{"compound": "C2NTe3Y6", "space_group": "C2/m", "system": "(0 1 0) face, 11.3 Å thick", "method": "r2SCAN meta-GGA", "surface energy σ [J/m^2]": 1.20}
{"compound": "HfZr2PtAuNiAl3", "space_group": "Imm2", "method": "HSE06 hybrid DFT", "mean density of states in a window of roughly ±0.4 eV centred on EF [states/eV per atom]": 0.398, "mixing enthalpy with respect to Amm2 HfZr2Pt2NiAl3 and Amm2 HfZr2Au2NiAl3 [meV per atom]": 11.86}